{"compound": "gas-phase reaction Si(CH3)3(N(CH3)2) + SiCl(OSiH3)3 → SiCl(CH3)3 + Si(OSiH3)3(N(CH3)2)", "system": "second reactant: a molecular model of a chloride; surface modeled: silica", "method": "ωB97X-D3(BJ)", "activation entropy at 298 K and 1 bar (from separated reactants, singlet path) [J/(mol K)]": -273.4, "zero-point contribution to the activation enthalpy (from separated reactants, singlet path) [kJ/mol]": 18.4}
{"compound": "gas-phase reaction Al(CH3CH(CH3)O)(CH3)2 + HOSiH2OSiH2OH → Al(OSiH2OSiH2OH)(CH3CH(CH3)O)(CH3) + CH4", "system": "second reactant: a molecular model of a pair of neighbouring silanols; surface modeled: silica", "method": "ωB97X-D3(BJ)", "activation entropy at 298 K and 1 bar (from separated reactants, singlet path) [J/(mol K)]": -230.5, "zero-point contribution to the activation enthalpy (from separated reactants, singlet path) [kJ/mol]": -0.5}
{"compound": "gas-phase abstraction Cu(acac)2 + CH3 → Cu(CH3C(O)CHC(CH2)O)(acac) + CH4", "system": "acac: acetylacetonate", "method": "ωB97X-D3(BJ)", "activation entropy at 298 K and 1 bar (from separated reactants, triplet path) [J/(mol K)]": -120.7, "zero-point contribution to the activation enthalpy (from separated reactants, triplet path) [kJ/mol]": -2.4}
{"compound": "vapor-phase conversion of AlH(CH₃)₂ and CH₃ into AlH(CH₂)(CH₃) and CH₄ by an abstraction mechanism", "method": "ωB97X-D3(BJ)", "activation entropy at 298 K and 1 bar (from separated reactants, doublet path) [J/(mol K)]": -129.3, "zero-point contribution to the activation enthalpy (from separated reactants, doublet path) [kJ/mol]": -0.6}
{"compound": "gas-phase reaction Si(OCH3)3(CH2CH2CH3) + Si(OH)(OSiH3)3 → Si(OCH3)2(CH2CH2CH3)(OSi(OSiH3)3) + CH3OH", "system": "second reactant: a molecular model of a lone silanol; surface modeled: silica", "method": "ωB97X-D3(BJ)", "activation entropy at 298 K and 1 bar (from separated reactants, singlet path) [J/(mol K)]": -261.7, "zero-point contribution to the activation enthalpy (from separated reactants, singlet path) [kJ/mol]": 2.7}
{"compound": "gas-phase oxidative addition of CH₃OH to CuCl to form CuH(CH₃O)Cl", "method": "ωB97X-D3(BJ)", "activation entropy at 298 K and 1 bar (from separated reactants, triplet path) [J/(mol K)]": -122.2, "zero-point contribution to the activation enthalpy (from separated reactants, triplet path) [kJ/mol]": -15.3}
{"compound": "the gas-phase abstraction Al(CH3CH(CH3)O)(CH3)2 + CH3 → Al(CH3CH(CH3)O)(CH2)(CH3) + CH4", "method": "ωB97X-D3(BJ)", "activation entropy at 298 K and 1 bar (from separated reactants, doublet path) [J/(mol K)]": -144.3, "zero-point contribution to the activation enthalpy (from separated reactants, doublet path) [kJ/mol]": -1.3}
{"compound": "the gas-phase protolysis Ir(MeCp)(cod) + HCOOH → Ir(HCOO)(cod) + MeCpH", "system": "MeCpH: 1-methylcyclopentadiene, cod: 1,5-cyclooctadiene", "method": "ωB97X-D3(BJ)", "activation entropy at 298 K and 1 bar (from separated reactants, singlet path) [J/(mol K)]": -175.0, "zero-point contribution to the activation enthalpy (from separated reactants, singlet path) [kJ/mol]": -10.9}
{"compound": "gas-phase reaction Si(OCH3)3(CH2CH2CH3) + Si(OH)3(Si(OH)3) → Si(OCH3)2(Si(OH)3)(CH2CH2CH3) + Si(OH)3(OCH3)", "system": "second reactant: a molecular model of an oxygen vacancy, which is an Si-Si bond; surface modeled: silica", "method": "ωB97X-D3(BJ)", "activation entropy at 298 K and 1 bar (from separated reactants, singlet path) [J/(mol K)]": -260.1, "zero-point contribution to the activation enthalpy (from separated reactants, singlet path) [kJ/mol]": 15.4}
{"compound": "gas-phase reaction SiCl(CH3)3 + Si(OH)3(Si(OH)3) → Si(CH3)3(Si(OH)3) + SiCl(OH)3", "system": "second reactant: a molecular model of an oxygen vacancy, which is an Si-Si bond; surface modeled: silica", "method": "ωB97X-D3(BJ)", "remark": "another of the model's groups binds in the highest saddle, which may lie too low", "activation entropy at 298 K and 1 bar (from separated reactants, singlet path) [J/(mol K)]": -220.8, "zero-point contribution to the activation enthalpy (from separated reactants, singlet path) [kJ/mol]": 12.9}
{"compound": "gas-phase abstraction Rh(C2H4)2(acac) + OH → Rh(CH3C(O)CHC(CH2)O)(C2H4)2 + H2O", "system": "acac: acetylacetonate", "method": "ωB97X-D3(BJ)", "activation entropy at 298 K and 1 bar (from separated reactants, doublet path) [J/(mol K)]": -126.0, "zero-point contribution to the activation enthalpy (from separated reactants, doublet path) [kJ/mol]": -6.0}
{"compound": "gas-phase reaction Si(CH3)2(N(CH3)2)2 + Si(OH)(OSiH3)3 → Si(CH3)2(N(CH3)2)(OSi(OSiH3)3) + HN(CH3)2", "system": "second reactant: a molecular model of a lone silanol; surface modeled: silica", "method": "ωB97X-D3(BJ)", "activation entropy at 298 K and 1 bar (from separated reactants, singlet path) [J/(mol K)]": -250.3, "zero-point contribution to the activation enthalpy (from separated reactants, singlet path) [kJ/mol]": 17.2}
{"compound": "abstraction Zn(C₂H₅)₂(g) + H(g) → Zn(CH₃CH)(C₂H₅)(g) + H₂(g)", "method": "ωB97X-D3(BJ)", "activation entropy at 298 K and 1 bar (from separated reactants, doublet path) [J/(mol K)]": -89.5, "zero-point contribution to the activation enthalpy (from separated reactants, doublet path) [kJ/mol]": -6.1}
{"compound": "the gas-phase reaction MoCl5 + Si(NH2)(OSiH3)3 → Mo(NHSi(OSiH3)3)Cl4 + HCl", "system": "second reactant: a molecular model of an amino group on oxide; surface modeled: silicon oxynitride", "method": "ωB97X-D3(BJ)", "activation entropy at 298 K and 1 bar (from separated reactants, doublet path) [J/(mol K)]": -216.9, "zero-point contribution to the activation enthalpy (from separated reactants, doublet path) [kJ/mol]": -7.0}
{"compound": "vapor-phase conversion of MoBr₄ and CH₃ into MoBr₃ and CH₃Br by an abstraction mechanism", "method": "ωB97X-D3(BJ)", "activation entropy at 298 K and 1 bar (from separated reactants, quartet path) [J/(mol K)]": -107.9, "zero-point contribution to the activation enthalpy (from separated reactants, quartet path) [kJ/mol]": 9.9}
{"compound": "GeCl₄ + HI → GeCl₃I + HCl (gas-phase protonolysis)", "method": "ωB97X-D3(BJ)", "activation entropy at 298 K and 1 bar (from separated reactants, singlet path) [J/(mol K)]": -131.6, "zero-point contribution to the activation enthalpy (from separated reactants, singlet path) [kJ/mol]": -2.1}